- MgHfAg$_4$ in Cmmm, #65, under 3 GPa: r²SCAN longest Hf–neighbour distance in the first coordination sphere 2.952 Å, dilatation ΔV/V -2.596 %
- HfTi4Mn in C2/m, -3.6% biaxial strain in the (001) plane: r²SCAN longest Hf–neighbour distance in the first coordination sphere 3.163 Å, relative change in the (001) interplanar spacing 2.804 %
- Hf2ZrSSe5 in Cm, +2% biaxial strain in the (001) plane: HSE06+D3 longest Hf–neighbour distance in the first coordination sphere 2.684 Å, relative change in the (001) interplanar spacing -0.774 %
- C49 HfGe$_2$, -0.75% biaxial strain parallel to (001): r²SCAN longest Hf–neighbour distance in the first coordination sphere 3.100 Å, relative change in the (001) interplanar spacing 0.484 %
- SrHfO$_3$ in Cmcm, #63, -1.5% biaxial strain parallel to (010): r²SCAN longest Hf–neighbour distance in the first coordination sphere 2.087 Å, relative change in the (010) interplanar spacing 1.286 %
- ordered Hf$_{0.5}$Ti$_{0.5}$SiO$_4$ in C222, #21, -1.5% uniaxial deformation along [010]: r²SCAN longest Hf–neighbour distance in the first coordination sphere 2.102 Å, average lateral strain 0.483 %
- Sc9Hf2Zr in Immm, -0.75% uniaxial strain along [010]: r²SCAN longest Hf–neighbour distance in the first coordination sphere 3.266 Å, average lateral strain 0.289 %
- o-HfO$_2$ in Pca2$_1$, #29, -1% biaxial strain parallel to (001): r²SCAN longest Hf–neighbour distance in the first coordination sphere 2.220 Å, relative change in the (001) interplanar spacing 0.627 %
- Rb2Cu2HfS4 in C222, +3% uniaxial strain along [001]: HSE06 longest Hf–neighbour distance in the first coordination sphere 2.381 Å, average lateral strain -0.578 %
- BaCu$_2$HfS$_4$ in I222, #23, +2.4% uniaxial deformation along [100]: r²SCAN longest Hf–neighbour distance in the first coordination sphere 2.408 Å, average lateral strain -0.831 %
- ordered YHf$_{0.5}$Ti$_{1.5}$Ir$_2$ in C222, #21, -0.8% uniaxial deformation along [100]: r²SCAN longest Hf–neighbour distance in the first coordination sphere 2.613 Å, average lateral strain 0.280 %
- Hf$_2$N$_2$S in Immm, #71, -2.4% uniaxial deformation along [010]: GGA-PBEsol longest Hf–neighbour distance in the first coordination sphere 2.122 Å, average lateral strain 0.750 %
- HfS3 in P21/m, -1.5% uniaxial strain along [010]: r²SCAN+D3(BJ) longest Hf–neighbour distance in the first coordination sphere 2.703 Å, average lateral strain 0.355 %
- Hf2AlSi2 in Immm, +1.6% biaxial strain in the (010) plane: r²SCAN longest Hf–neighbour distance in the first coordination sphere 3.431 Å, relative change in the (010) interplanar spacing -1.580 %
- HfZr2Co3Zn3In3 in Imm2, +0.5% biaxial strain in the (001) plane: r²SCAN longest Hf–neighbour distance in the first coordination sphere 2.739 Å, relative change in the (001) interplanar spacing -0.722 %
- ScHfZr3 in Cm, +0.8% biaxial strain in the (001) plane: r²SCAN longest Hf–neighbour distance in the first coordination sphere 3.234 Å, relative change in the (001) interplanar spacing -0.804 %